Calculated properties

Crystal  Space group  Functional  Calculated band gap [eV]
KBaAs  P63/mmc  DFT-HSE06  1.11
KNaO  No. 129  r²SCANh  3.84
Na2PdSe2  Immm  DFT-HSE06  1.06
GaAl(BO3)2  No. 155  DFT-HSE06  6.72